Ru(0001) with one hcp-bound O atom per four top-layer Ru atoms (2×2 periodicity), surface Ru atom (bonded to O and 9 Ru, and to Cl of the adsorbate; 1.1 Å below the adsorbate-free surface's top heavy atom; one of 2 alike) beside reacted SnCl4 (split into Cl3Sn (on O and Ru) and Cl (on Ru)), adsorbate coverage of 0.99 per nm² by r2SCAN ΔSCF on r2SCAN+rVV10 geometries (remark: its lab check passed, but had no case like this; other products may be lower) => E_B(Ru 3d5/2) (E_F = 0, calibrated to one experimental line) 280.14 eV, Ru 3d5/2 BE shift from the substrate signal 0.15 eV, initial-state component of the Ru 3d5/2 binding energy shift with respect to the substrate line 0.21 eV, final-state contribution to the Ru 3d5/2 core-level shift relative to the substrate peak -0.06 eV
bare RuAl (110) substrate, surface Ru atom (bonded to H, 6 Al and 4 Ru; level with the adsorbate-free surface's top heavy atom) beside reacted HCOOH (split into CHO2 (on Al and Ru) and H (on Ru)), adsorbate coverage of 1.00 per nm² by PBEsol ΔSCF on r2SCAN+rVV10 geometries (remark: its lab check passed, but had no case like this; its calibration, in a metal, may not carry over; other products may be lower) => E_B(Ru 3d5/2) (E_F = 0, calibrated to one experimental line) 278.61 eV